Relaxed structures from a DFT study of Sr on Al's site in In3AlAs4 (P-43m)

They can include metastable forms and reference structures, such as a clean host or a free molecule. Learned potentials proposed many of the starting structures, and made any amorphous part.

A periodic cell (Al5As24In18Sr, charge -1), relaxed in r2SCAN+rVV10:
48
Lattice="-5.9727 -5.9727 5.9727 -5.9727 5.9727 5.9727 -5.9727 0 -11.9455" pbc="T T T"
As -7.388 1.352 -7.488
In -8.855 -2.867 -5.998
Al -5.912 0.038 -6.039
In -8.931 2.883 -6.045
Sr -11.78 -5.644 -5.758
As -7.306 -1.33 -4.569
As -4.546 1.468 -4.614
As -10.522 1.408 -4.549
As -10.018 -4.055 -4.05
In -3.057 -0.022 -3.072
In -6.02 -2.976 -2.975
In -14.915 -0.105 -2.989
In -8.978 -0.033 -3.013
In -12.014 2.879 -2.95
In -5.983 2.982 -3.02
In -11.965 -2.874 -2.882
As -7.416 1.431 -1.483
As -10.53 4.489 -1.461
As -4.546 -1.453 -1.446
As -13.419 1.359 -1.371
As -10.549 -1.318 -1.341
Al -5.964 0.025 -0.081
In -8.961 -2.95 -0.043
In -8.971 2.955 -0.018
Al -11.969 0.043 0.104
As -7.414 -1.347 1.34
As -13.412 -1.47 1.408
As -4.521 1.385 1.36
As -7.421 4.488 1.43
As -10.526 1.462 1.48
In -6.04 -2.929 2.882
In -5.953 2.896 2.927
In -3.048 -0.107 2.962
In -8.969 -0.018 2.986
In -14.84 -0.048 3.083
As -7.62 -4.373 4.293
As -4.469 4.359 4.434
As -4.607 -1.462 4.549
As -10.598 -1.382 4.525
As -7.413 1.402 4.528
As -13.327 1.423 4.628
In -9.034 -2.944 5.892
Al -11.958 -0.007 6.048
Al -5.984 -0.008 5.971
In -9.029 2.89 5.974
As -7.397 -1.464 7.353
As -10.533 1.373 7.465
As -7.542 4.329 7.496

A periodic cell (Al5As24In18Sr, charge +1), relaxed in r2SCAN+rVV10:
48
Lattice="-5.9727 -5.9727 5.9727 -5.9727 5.9727 5.9727 -5.9727 0 -11.9455" pbc="T T T"
As -7.479 1.358 -7.429
In -8.783 -2.951 -5.991
Al -5.964 0.007 -6.043
In -9.026 2.963 -6.036
Sr -11.944 -5.051 -5.934
As -10.527 1.382 -4.568
As -4.582 1.444 -4.648
As -13.325 4.538 -4.586
As -7.308 -1.387 -4.513
As -9.982 -4.148 -3.998
In -3.124 -0.166 -3.15
In -14.927 -0.179 -2.973
In -8.97 -0.015 -3.024
In -11.998 2.933 -3.043
In -5.978 2.95 -3.032
In -11.973 -2.942 -2.808
As -13.371 1.352 -1.463
As -7.405 1.416 -1.471
As -4.535 -1.478 -1.397
As -10.51 -1.342 -1.358
As -10.55 4.453 -1.426
Al -5.953 0.031 -0.06
In -8.953 -2.951 -0.004
In -8.958 2.925 -0.007
Al -11.965 0.033 0.073
As -13.39 -1.484 1.395
As -7.406 -1.358 1.373
As -7.379 4.455 1.423
As -10.513 1.426 1.471
As -4.549 1.369 1.463
In -5.948 -2.969 2.825
In -3.005 -0.184 2.956
In -8.95 -0.016 3.013
In -5.928 2.949 3.043
In -11.945 2.954 3.032
In -14.813 -0.172 3.129
As -7.901 -4.206 4.027
As -10.609 -1.388 4.505
As -4.576 -1.555 4.577
As -13.341 1.434 4.635
As -7.389 1.379 4.558
As -4.605 4.561 4.588
In -9.126 -2.958 5.963
Al -5.974 -0.063 5.972
Al -11.958 -0.005 6.038
In -8.898 2.957 6.015
As -7.373 -1.559 7.363
As -10.447 1.36 7.412

A periodic cell (Al5As24In18Sr, charge +1, atomic moments summing to 1.1 μB), relaxed in r2SCAN+rVV10:
48
Lattice="-5.9727 -5.9727 5.9727 -5.9727 5.9727 5.9727 -5.9727 0 -11.9455" pbc="T T T"
As -7.46 1.352 -7.435
In -8.79 -2.919 -6.015
Al -5.96 0.003 -6.035
In -8.998 2.948 -6.022
Sr -11.946 -5.192 -5.939
As -10.519 1.386 -4.557
As -4.57 1.426 -4.614
As -7.313 -1.384 -4.519
As -9.967 -4.098 -3.988
In -3.112 -0.174 -3.12
In -14.916 -0.155 -2.967
In -8.968 -0.023 -3.009
In -11.99 2.925 -3.021
In -5.978 2.953 -3.019
In -11.989 -2.919 -2.808
As -7.414 1.42 -1.47
As -4.545 -1.484 -1.392
As -13.377 1.355 -1.445
As -10.549 4.462 -1.433
As -10.508 -1.354 -1.346
Al -5.965 0.034 -0.063
In -8.958 -2.984 -0.005
In -8.963 2.935 -0.006
Al -11.956 0.036 0.072
As -13.377 -1.488 1.39
As -7.41 -1.367 1.354
As -4.543 1.362 1.446
As -7.379 4.46 1.425
As -10.506 1.426 1.472
In -5.924 -2.939 2.813
In -3.011 -0.158 2.962
In -8.95 -0.025 3.002
In -5.934 2.938 3.016
In -11.943 2.957 3.018
In -14.816 -0.175 3.11
As -7.925 -4.133 4.002
As -10.604 -1.387 4.513
As -7.396 1.385 4.547
As -4.584 -1.526 4.575
As -13.348 1.42 4.606
As -4.569 4.511 4.557
In -9.124 -2.926 5.999
Al -11.962 -0.005 6.031
Al -5.975 -0.03 5.972
In -8.928 2.939 6.006
As -7.366 -1.527 7.367
As -10.46 1.348 7.421
As -7.393 4.491 7.391

A periodic cell (Al5As24In18Sr, charge +3), relaxed in r2SCAN+rVV10:
48
Lattice="-5.9727 -5.9727 5.9727 -5.9727 5.9727 5.9727 -5.9727 0 -11.9455" pbc="T T T"
In -9.101 -0.045 -8.701
As -7.42 1.455 -7.412
As -10.603 -1.532 -7.223
In -8.865 -3.087 -5.974
Al -6.007 -0.044 -6.037
Al -11.942 0.008 -5.851
In -8.929 3.109 -5.945
As -10.464 -4.907 -4.891
As -4.586 1.45 -4.702
As -7.332 -1.499 -4.556
As -10.378 1.4 -4.568
As -13.383 -1.43 -4.455
As -13.74 4.028 -3.946
In -3.093 -0.01 -3.19
In -11.909 -3.138 -3.094
In -8.844 -0.042 -3.01
In -11.682 2.861 -2.878
In -14.952 -0.039 -2.804
As -10.472 -1.5 -1.563
As -7.319 1.426 -1.455
As -4.404 -1.429 -1.396
As -13.264 1.366 -1.403
As -10.41 4.59 -1.423
As -16.573 -1.009 -0.927
In -8.922 -2.95 -0.058
Al -11.848 -0.084 -0.018
Al -5.884 0.052 -0.032
In -8.877 2.967 -0.022
Sr -1.387 0.12 0.058
As -7.339 -1.376 1.34
As -13.248 -1.459 1.448
As -10.422 1.404 1.379
As -7.332 4.564 1.434
As -4.417 1.444 1.458
In -5.833 -2.913 2.872
In -14.852 -0.022 2.903
In -8.85 0.033 2.947
In -11.85 -3.017 2.97
In -11.819 2.968 2.957
In -5.956 2.993 3.001
As -7.933 -3.929 3.963
As -10.577 -1.269 4.467
As -13.373 1.496 4.465
As -7.312 1.435 4.599
Al -12.028 0.06 5.906
In -9.099 -2.703 5.991
In -8.998 2.811 6.036
As -10.538 1.282 7.443

A periodic cell (Al5As24In18Sr, atomic moments summing to 0.5 μB), relaxed in r2SCAN+rVV10:
48
Lattice="-5.9727 -5.9727 5.9727 -5.9727 5.9727 5.9727 -5.9727 0 -11.9455" pbc="T T T"
As -7.431 1.351 -7.482
In -8.982 2.921 -6.063
In -8.805 -2.86 -6.04
Al -5.926 0.045 -6.045
Sr -11.723 -5.423 -5.673
As -10.526 1.404 -4.562
As -4.556 1.46 -4.618
As -7.299 -1.338 -4.546
As -9.877 -3.947 -3.898
In -3.071 -0.053 -3.092
In -5.979 -2.977 -2.961
In -8.97 -0.003 -3.018
In -12.024 2.9 -2.997
In -5.979 2.971 -3.018
In -12.015 -2.846 -2.83
As -7.411 1.429 -1.474
As -10.554 4.477 -1.455
As -4.541 -1.443 -1.428
As -13.414 1.346 -1.417
As -10.519 -1.315 -1.34
Al -5.963 0.03 -0.056
In -8.948 -2.947 -0.008
In -8.966 2.951 -0.02
Al -11.971 0.047 0.094
As -13.404 -1.482 1.388
As -7.403 -1.357 1.369
As -4.536 1.399 1.4
As -7.417 4.488 1.417
As -10.521 1.453 1.469
In -6.046 -2.978 2.887
In -3.05 -0.135 2.943
In -8.967 -0.019 2.99
In -5.965 2.928 2.963
In -14.811 -0.13 3.113
As -7.621 -4.439 4.296
As -10.588 -1.396 4.518
As -7.412 1.394 4.533
As -4.553 4.453 4.501
As -4.613 -1.497 4.55
As -13.331 1.439 4.618
In -9.042 -2.988 5.878
Al -11.951 -0.016 6.032
Al -5.986 -0.018 5.97
In -8.99 2.92 5.973
As -7.409 -1.493 7.341
As -10.515 1.383 7.432
As -7.473 4.412 7.428
In -8.979 -0.131 8.946

A periodic cell (Al5As24In18Sr, charge +2, atomic moments summing to 0.6 μB), relaxed in r2SCAN+rVV10 with forces of up to 0.14 eV/Å left:
48
Lattice="-5.9727 -5.9727 5.9727 -5.9727 5.9727 5.9727 -5.9727 0 -11.9455" pbc="T T T"
As -10.544 -1.556 -7.37
As -7.458 1.364 -7.415
In -8.768 -2.935 -5.99
Al -5.95 -0.002 -6.03
In -9.027 2.979 -6.037
Sr -11.949 -5.002 -5.936
As -10.523 1.384 -4.572
As -4.565 1.445 -4.635
As -13.32 4.551 -4.592
As -7.3 -1.376 -4.5
As -9.952 -4.115 -3.973
In -3.103 -0.177 -3.125
In -11.989 2.945 -3.053
In -14.92 -0.15 -2.982
In -8.965 -0.006 -3.021
In -5.977 2.946 -3.035
In -11.967 -2.926 -2.799
As -13.37 1.36 -1.464
As -7.405 1.423 -1.469
As -4.54 -1.475 -1.39
As -10.496 -1.331 -1.351
As -10.548 4.452 -1.425
Al -5.956 0.04 -0.061
In -8.952 -2.953 -0.005
In -8.958 2.923 -0.007
Al -11.96 0.041 0.071
As -13.378 -1.483 1.387
As -7.414 -1.347 1.364
As -7.382 4.454 1.419
As -10.511 1.432 1.468
As -4.551 1.375 1.464
In -5.941 -2.952 2.81
In -3.007 -0.147 2.971
In -8.954 -0.009 3.009
In -11.938 2.957 3.026
In -5.934 2.961 3.048
In -14.831 -0.19 3.104
As -7.934 -4.152 3.995
As -10.617 -1.381 4.49
As -13.353 1.443 4.613
As -7.393 1.382 4.559
As -4.617 4.577 4.595
In -9.14 -2.936 5.972
Al -5.973 -0.055 5.969
Al -11.975 -0.017 6.017
In -8.899 2.966 6.017
As -7.37 -1.556 7.365
As -10.466 1.356 7.395

A periodic cell (Al5As24In18Sr, charge +2, atomic moments summing to 1.6 μB), relaxed in r2SCAN+rVV10:
48
Lattice="-5.9727 -5.9727 5.9727 -5.9727 5.9727 5.9727 -5.9727 0 -11.9455" pbc="T T T"
In -9.039 -0.009 -8.769
As -7.371 1.451 -7.423
As -10.56 -1.479 -7.271
As -10.557 4.576 -7.318
Al -6 -0.026 -6.012
In -8.953 3.012 -6.001
In -8.93 -3.036 -5.892
Al -11.967 0.016 -5.914
As -4.594 1.463 -4.659
As -10.436 1.395 -4.553
As -10.506 -4.575 -4.531
As -7.344 -1.452 -4.529
As -13.356 -1.427 -4.496
As -13.773 3.974 -3.99
In -3.066 -0.036 -3.181
In -11.852 -2.971 -2.965
In -8.891 -0.025 -2.99
In -14.932 -0.067 -2.893
In -11.75 2.826 -2.837
As -7.347 1.447 -1.459
As -10.483 -1.377 -1.415
As -4.436 -1.428 -1.425
As -13.365 1.371 -1.358
As -10.454 4.557 -1.401
Al -5.901 0.041 -0.071
In -8.932 -2.959 -0.027
Sr -0.923 0.069 0.046
In -8.912 2.954 -0.001
Al -11.912 -0.018 0.064
As -7.348 -1.351 1.326
As -13.362 -1.439 1.436
As -10.467 1.428 1.43
As -4.417 1.395 1.392
As -7.343 4.506 1.423
In -5.816 -2.859 2.831
In -8.883 0.014 2.95
In -11.913 -2.984 2.959
In -14.912 0.009 2.973
In -11.867 2.981 2.988
In -5.84 2.974 2.963
As -7.859 -3.983 3.962
As -10.566 -1.322 4.473
As -7.312 1.426 4.506
As -13.367 1.474 4.516
Al -12.014 0.013 5.942
In -8.997 2.798 5.936
In -9.041 -2.791 5.98
As -10.529 1.305 7.419

A periodic cell (Al5As24In18Sr, charge +1, atomic moments summing to 1.1 μB), relaxed in r2SCAN+rVV10:
48
Lattice="-5.9727 -5.9727 5.9727 -5.9727 5.9727 5.9727 -5.9727 0 -11.9455" pbc="T T T"
As -10.553 -1.489 -7.351
As -7.431 1.403 -7.445
As -10.552 4.566 -7.343
In -8.802 -2.927 -6.019
Al -11.951 -0.001 -5.955
Al -5.962 0.014 -6.049
In -8.977 2.987 -6.02
As -13.34 -1.486 -4.554
As -10.481 1.4 -4.562
As -4.559 1.433 -4.629
As -7.306 -1.387 -4.534
As -13.445 4.371 -4.438
As -10.065 -4.218 -4.148
In -3.086 -0.135 -3.119
In -8.928 -0.007 -3.014
In -11.924 2.894 -2.975
In -11.923 -2.919 -2.859
In -14.914 -0.122 -2.934
As -7.386 1.443 -1.468
As -4.518 -1.464 -1.395
As -10.478 -1.347 -1.374
As -13.35 1.36 -1.422
As -10.516 4.491 -1.433
Al -5.937 0.058 -0.063
In -8.943 -2.955 -0.003
In -8.944 2.956 -0.005
Al -11.935 0.021 0.067
As -7.38 -1.345 1.35
As -13.35 -1.477 1.404
As -4.501 1.394 1.438
As -7.367 4.473 1.433
As -10.485 1.43 1.454
In -5.883 -2.906 2.825
In -11.919 -3.009 2.952
In -3.009 -0.116 3.011
In -8.922 0 2.993
In -11.911 2.978 2.994
In -5.892 2.973 3.029
In -14.807 -0.131 3.085
As -7.956 -4.023 3.954
As -10.61 -1.334 4.5
As -7.375 1.412 4.542
As -13.351 1.467 4.579
In -9.129 -2.841 5.997
Al -12 0.017 6.01
In -8.959 2.902 6.006
Sr -6.274 -5.304 6.053
As -10.492 1.331 7.428

A periodic cell (Al5As24In18Sr, charge +1, atomic moments summing to 1.1 μB), relaxed in r2SCAN+rVV10:
48
Lattice="-5.9727 -5.9727 5.9727 -5.9727 5.9727 5.9727 -5.9727 0 -11.9455" pbc="T T T"
Sr -6.04 0.138 -11.199
As -7.37 1.398 -7.523
In -8.823 -2.855 -6.116
Al -5.911 0.048 -6.051
In -8.963 2.972 -6.122
As -7.318 -1.337 -4.599
As -10.48 1.421 -4.611
As -4.522 1.458 -4.615
As -9.969 -3.999 -4.085
In -2.987 0.023 -3.051
In -5.973 -2.944 -3.019
In -8.936 0.017 -3.041
In -11.977 -2.79 -2.911
In -11.905 2.821 -2.942
As -4.551 -1.389 -1.478
As -7.388 1.434 -1.475
As -10.519 4.536 -1.506
As -10.48 -1.314 -1.379
As -13.401 1.322 -1.411
In -8.964 2.962 -0.057
In -8.935 -2.954 -0.034
Al -5.966 0.025 -0.035
Al -11.943 0.018 0.084
As -13.383 -1.491 1.375
As -7.398 -1.382 1.376
As -10.511 1.469 1.433
As -4.544 1.472 1.364
As -7.435 4.519 1.391
In -11.933 -3.005 2.94
In -6.044 -2.99 2.918
In -14.774 -0.06 3.047
In -8.956 -0.001 2.954
In -3.172 0.024 3.032
In -5.952 3.014 2.951
As -7.448 -4.518 4.449
As -10.55 -1.402 4.482
As -7.386 1.421 4.486
As -4.661 -1.462 4.568
As -13.304 1.469 4.573
As -4.61 4.54 4.568
In -8.975 -2.97 5.838
In -9.102 2.842 5.822
Al -11.964 -0.044 5.97
Al -6.025 0.017 5.999
As -7.463 -1.426 7.365
As -10.572 1.37 7.412
As -7.907 4.031 7.788
In -9.034 -0.08 8.969

A periodic cell (Al5As24In18Sr, atomic moments summing to 0.5 μB), relaxed in r2SCAN+rVV10 with forces of up to 0.10 eV/Å left:
48
Lattice="-5.9727 -5.9727 5.9727 -5.9727 5.9727 5.9727 -5.9727 0 -11.9455" pbc="T T T"
As -7.461 1.357 -7.455
In -8.807 -2.922 -5.987
Al -5.962 0.021 -6.048
In -8.991 2.939 -6.028
Sr -11.918 -5.206 -5.919
As -10.522 1.385 -4.557
As -4.576 1.436 -4.642
As -7.306 -1.373 -4.532
As -9.992 -4.133 -4.011
In -3.116 -0.134 -3.131
In -14.919 -0.162 -2.968
In -8.968 -0.028 -3.014
In -12 2.915 -3.012
In -5.963 2.962 -3.027
In -11.967 -2.924 -2.827
As -7.409 1.429 -1.485
As -4.542 -1.475 -1.407
As -13.388 1.358 -1.43
As -10.548 4.463 -1.434
As -10.521 -1.342 -1.35
Al -5.962 0.04 -0.071
In -8.954 -2.96 -0.007
In -8.958 2.94 -0.008
Al -11.96 0.041 0.079
As -13.385 -1.481 1.398
As -7.4 -1.349 1.352
As -4.537 1.373 1.428
As -7.384 4.466 1.429
As -10.509 1.436 1.478
In -5.978 -2.95 2.834
In -3.019 -0.166 2.955
In -8.954 -0.029 3.006
In -5.931 2.929 3.008
In -11.959 2.962 3.023
In -14.814 -0.149 3.122
As -7.851 -4.23 4.077
As -10.607 -1.38 4.525
As -7.398 1.384 4.549
As -4.587 -1.53 4.568
As -13.344 1.424 4.631
As -4.566 4.495 4.554
In -9.099 -2.945 5.95
Al -11.955 0.009 6.044
Al -5.976 -0.043 5.972
In -8.938 2.937 6.007
As -7.376 -1.529 7.365
As -10.467 1.363 7.44
As -7.395 4.48 7.394

A periodic cell (Al5As24In18Sr, charge -1), relaxed in r2SCAN+rVV10 with forces of up to 0.16 eV/Å left:
48
Lattice="-5.9727 -5.9727 5.9727 -5.9727 5.9727 5.9727 -5.9727 0 -11.9455" pbc="T T T"
As -7.334 1.3 -7.381
Al -5.916 -0.09 -5.977
In -8.99 -2.944 -5.879
In -8.863 2.848 -5.918
As -4.603 1.429 -4.557
As -7.383 -1.417 -4.505
As -10.56 1.437 -4.519
As -10.484 -4.44 -4.399
In -14.807 0.018 -3.104
In -9.008 -0.014 -2.988
In -3.046 0.06 -2.981
In -6.015 2.986 -2.975
In -12.015 -2.963 -2.937
In -12.045 2.957 -2.93
As -4.532 -1.504 -1.465
As -10.565 -1.413 -1.4
As -7.426 1.398 -1.447
As -10.485 4.469 -1.429
As -13.44 1.407 -1.347
Al -5.992 -0.089 -0.103
In -9.015 -2.984 0.015
Al -11.978 -0.014 0.036
In -8.955 2.937 0.024
As -4.602 1.304 1.326
As -7.455 -1.396 1.388
As -10.542 1.405 1.45
As -13.425 -1.416 1.467
As -7.455 4.539 1.463
In -2.976 -0.013 2.938
In -6.044 2.843 2.88
In -6.083 -2.927 2.993
In -8.991 -0.02 3.014
In -11.975 2.943 2.997
In -14.948 0.059 3.052
As -3.823 3.78 3.81
As -7.554 -4.419 4.495
As -4.509 -1.439 4.496
As -10.582 -1.417 4.569
As -13.382 1.435 4.616
As -7.448 1.42 4.566
Al -5.902 0.004 5.888
In -9.039 -2.956 6.022
Al -11.982 -0.016 6.024
In -9.018 2.941 6.065
As -7.307 -1.411 7.287
As -7.443 4.461 7.433
As -10.598 1.405 7.48
Sr -11.48 -0.33 11.462

A periodic cell (Al5As24In18Sr, charge -1), relaxed in r2SCAN+rVV10 with forces of up to 0.11 eV/Å left:
48
Lattice="-5.9727 -5.9727 5.9727 -5.9727 5.9727 5.9727 -5.9727 0 -11.9455" pbc="T T T"
As -7.352 1.358 -7.48
In -8.868 -2.881 -5.956
Al -5.92 0.004 -6.037
In -8.884 2.879 -6.02
Sr -11.953 -5.885 -5.941
As -4.574 1.472 -4.617
As -7.317 -1.345 -4.537
As -10.517 1.433 -4.546
As -10.243 -4.261 -4.282
In -3.052 0.03 -3.074
In -5.977 -2.973 -2.974
In -14.878 -0.058 -3.002
In -8.973 0.001 -3.005
In -11.918 -2.892 -2.906
In -11.982 2.875 -2.901
As -7.404 1.445 -1.476
As -10.494 4.503 -1.457
As -4.504 -1.449 -1.45
As -10.527 -1.329 -1.356
As -13.407 1.361 -1.339
Al -5.953 0.014 -0.103
In -8.961 -2.932 -0.002
In -8.962 2.961 -0.004
Al -11.967 0.009 0.104
As -7.398 -1.325 1.349
As -4.508 1.367 1.337
As -13.42 -1.453 1.444
As -10.515 1.443 1.472
As -7.428 4.497 1.451
In -6 -2.887 2.894
In -5.934 2.883 2.901
In -11.947 -2.97 2.969
In -3.046 -0.06 3
In -8.948 0.002 3.003
In -14.862 0.032 3.069
As -7.645 -4.281 4.279
As -4.373 4.301 4.366
As -10.597 -1.352 4.535
As -7.4 1.433 4.542
As -4.584 -1.441 4.575
As -13.343 1.468 4.62
In -9.038 -2.894 5.935
Al -11.998 -0.004 6.037
Al -5.977 0.005 5.975
In -9.048 2.871 6.006
As -7.37 -1.445 7.368
As -10.571 1.355 7.476
As -7.599 4.27 7.594

A periodic cell (Al5As24In18Sr, atomic moments summing to 0.5 μB), relaxed in r2SCAN+rVV10 with forces of up to 0.11 eV/Å left:
48
Lattice="-5.9727 -5.9727 5.9727 -5.9727 5.9727 5.9727 -5.9727 0 -11.9455" pbc="T T T"
In -9.02 -0.025 -8.81
As -7.373 1.448 -7.427
As -10.536 4.528 -7.355
As -10.555 -1.452 -7.28
Al -5.992 -0.021 -6.027
In -8.948 2.992 -6.002
In -8.927 -3.016 -5.897
Al -11.982 0.008 -5.909
As -4.577 1.448 -4.65
As -10.504 -4.545 -4.53
As -13.359 -1.429 -4.477
As -7.343 -1.437 -4.535
As -10.468 1.406 -4.544
As -13.721 4.056 -4.076
In -3.038 -0.026 -3.161
In -11.827 -2.976 -2.968
In -8.911 -0.017 -2.997
In -14.935 -0.058 -2.899
In -11.832 2.827 -2.837
As -7.355 1.448 -1.474
As -10.487 -1.377 -1.399
As -4.44 -1.428 -1.43
As -10.467 4.54 -1.42
As -13.369 1.351 -1.326
Al -5.908 0.048 -0.081
In -8.926 -2.948 -0.017
Sr -0.825 0.07 0
In -8.929 2.954 -0.01
Al -11.941 -0.039 0.078
As -7.335 -1.345 1.329
As -10.474 1.416 1.438
As -4.429 1.389 1.378
As -7.358 4.478 1.425
As -13.379 -1.458 1.462
In -5.82 -2.855 2.845
In -11.901 -2.981 2.962
In -14.928 0.034 2.97
In -8.889 -0.004 2.968
In -11.878 2.985 2.99
In -5.818 2.966 2.968
As -7.819 -4.006 3.998
As -10.569 -1.326 4.508
As -7.331 1.424 4.508
As -13.375 1.469 4.526
In -9.029 -2.804 5.98
Al -12.031 0.014 5.96
In -8.996 2.818 5.959
As -10.54 1.316 7.417

A periodic cell (Al11As48In36Sr, atomic moments summing to 0.5 μB), relaxed in r2SCAN+rVV10:
96
Lattice="5.9727 11.9455 5.9727 5.9727 5.9727 -11.9455 -5.9727 11.9455 -5.9727" pbc="T T T"
Sr 0.384 18.092 -17.467
In 2.958 11.989 -14.949
As 4.537 13.385 -13.378
As 1.393 16.495 -13.419
As 4.54 25.337 -13.374
As 4.649 19.392 -13.267
In 2.978 14.956 -11.97
Al -0.004 17.929 -11.959
Al 0.02 11.948 -11.949
Al 5.971 11.954 -11.942
Al 6.028 17.91 -11.885
In 2.984 20.926 -11.93
Al 5.965 23.905 -11.945
As 4.502 10.539 -10.538
As 1.424 13.406 -10.536
As 7.391 13.387 -10.524
As -1.444 16.512 -10.528
As 4.538 16.492 -10.522
As 1.417 19.359 -10.532
As 7.416 19.363 -10.494
As 4.536 22.491 -10.506
As 7.38 25.362 -10.536
In 2.97 11.98 -8.964
In 8.955 11.976 -8.957
In -0.017 14.938 -8.977
In 5.962 14.938 -8.954
In 2.991 17.934 -8.977
In 5.966 20.916 -8.961
In 8.977 17.958 -8.932
In 2.969 23.909 -8.947
In 5.88 26.825 -8.941
In 5.89 9.121 -8.831
As 4.514 7.388 -7.429
As 1.412 10.541 -7.415
As -1.452 13.364 -7.43
As 4.535 13.383 -7.394
As 1.438 16.487 -7.441
As 7.393 16.5 -7.414
As 4.551 19.348 -7.409
As 10.49 19.403 -7.42
As 1.417 22.468 -7.404
As 7.381 22.508 -7.431
As 7.408 10.622 -7.311
As 4.518 25.29 -7.34
In -2.856 15.098 -6.061
In 2.962 8.96 -5.993
Al -0.015 11.958 -5.972
In 2.978 14.942 -5.978
In 8.868 14.87 -5.979
Al 5.973 17.916 -5.971
Al 0.067 17.953 -6.02
In 3.013 20.93 -5.996
In 8.928 20.924 -6.045
Al -0.018 5.975 -5.941
Al 5.913 11.971 -5.904
As -1.468 10.52 -4.574
As 1.412 13.387 -4.552
As 1.466 19.351 -4.596
As 7.399 19.366 -4.567
As 4.592 22.464 -4.582
As 1.408 7.429 -4.546
As 4.495 10.506 -4.533
As 7.332 13.367 -4.498
As 4.533 16.497 -4.546
As -1.343 16.599 -4.536
As 10.295 16.328 -4.424
As -3.952 14.024 -3.961
In 2.998 23.854 -3.062
In 2.979 6.006 -2.997
In -0.022 8.979 -2.99
In 5.962 8.967 -2.992
In 2.962 11.959 -2.978
In 0.01 14.956 -2.988
In 5.939 14.955 -2.952
In 2.989 17.939 -2.994
In 8.862 17.881 -2.962
In 0 20.862 -3.048
In 5.98 20.907 -3.001
In -2.837 11.936 -2.838
As 1.525 22.338 -1.602
As 1.401 4.567 -1.468
As 4.549 7.412 -1.431
As 1.42 10.518 -1.427
As 4.527 13.372 -1.414
As 1.431 16.518 -1.431
As 7.35 16.487 -1.367
As 4.596 19.32 -1.446
In 2.999 20.862 -0.088
In 2.991 8.967 0
Al 5.965 11.943 0.01
In 2.974 14.943 0
In 8.937 14.934 0.017
As 4.528 10.528 1.436
As 7.373 13.39 1.436
As 4.503 16.532 1.419
In 5.893 14.948 2.962

A periodic cell (Al11As48In36Sr, charge -1), relaxed in r2SCAN+rVV10:
96
Lattice="5.9727 11.9455 5.9727 5.9727 5.9727 -11.9455 -5.9727 11.9455 -5.9727" pbc="T T T"
Sr 0.214 18.136 -17.672
As 1.889 19.846 -16.024
In 2.965 11.98 -14.944
In 2.986 23.89 -14.926
In 3.085 17.929 -14.827
As 4.539 13.38 -13.372
As 1.41 16.492 -13.392
As 4.533 25.338 -13.377
As 4.62 19.363 -13.289
In 2.981 14.95 -11.954
Al -0.004 17.929 -11.954
In 2.977 20.927 -11.96
Al 5.969 11.945 -11.943
Al 0.008 11.973 -11.941
Al 6.007 17.923 -11.903
Al 5.967 23.918 -11.944
As 4.526 10.515 -10.528
As 1.436 13.393 -10.516
As 7.396 13.372 -10.514
As -1.434 16.501 -10.521
As 4.552 16.487 -10.518
As 1.424 19.361 -10.527
As 7.391 19.37 -10.518
As 4.533 22.488 -10.52
As 7.389 25.359 -10.523
In 0.012 8.96 -8.973
In 2.983 11.951 -8.961
In -0.011 14.931 -8.966
In 2.997 17.931 -8.978
In 8.932 17.943 -8.98
In 5.966 20.928 -8.967
In 2.975 23.907 -8.951
In 5.969 14.93 -8.945
In 5.907 26.833 -8.918
In 5.955 9.093 -8.835
As 10.366 19.509 -7.548
As 4.527 7.4 -7.415
As 1.417 10.528 -7.4
As -1.447 13.374 -7.412
As 4.524 13.383 -7.388
As 1.437 16.493 -7.434
As 7.402 16.491 -7.402
As 4.552 19.357 -7.411
As 1.419 22.474 -7.396
As 7.356 22.531 -7.425
As 7.382 10.637 -7.295
As 4.514 25.296 -7.344
In 2.966 2.988 -5.954
Al -0.009 6.003 -5.955
In 2.972 8.956 -5.979
Al -0.015 11.956 -5.97
In 2.972 14.949 -5.97
In 8.89 14.878 -5.951
In -2.871 15.065 -5.987
Al 5.978 17.925 -5.976
Al 0.072 17.97 -6.013
In 3.022 20.945 -5.985
In 8.894 20.961 -6.029
Al 5.921 11.994 -5.893
As -1.452 10.52 -4.556
As -1.332 16.609 -4.557
As 1.483 19.358 -4.597
As 7.413 19.352 -4.554
As 4.608 22.471 -4.576
As 1.421 7.42 -4.529
As 4.501 10.518 -4.528
As 1.41 13.388 -4.54
As 7.336 13.381 -4.48
As 4.542 16.502 -4.546
As 10.324 16.323 -4.395
In 2.979 5.979 -2.983
In -0.016 8.977 -2.985
In 5.967 8.976 -2.992
In 2.958 11.957 -2.968
In -0.025 14.954 -2.988
In 2.987 17.934 -2.99
In 0.016 20.858 -3.041
In 3.018 23.853 -3.043
In 5.951 14.972 -2.943
In 8.891 17.877 -2.943
As 1.56 22.312 -1.601
As 4.591 19.327 -1.452
As 1.411 4.543 -1.441
As 4.549 7.411 -1.439
As 1.419 10.513 -1.411
As 4.525 13.383 -1.413
As 1.417 16.514 -1.433
As 7.356 16.499 -1.353
In 3.017 20.867 -0.06
In 2.993 8.957 0.005
Al 5.962 11.953 0.012
In 2.969 14.954 0.001
As 4.537 10.519 1.436
As 7.385 13.38 1.446
As 4.509 16.559 1.391
In 5.912 14.99 2.925
